First-principles data

compound, symmetry, functional, formation energy [eV/atom]
La5Sn13, Immm, r2SCAN, -0.61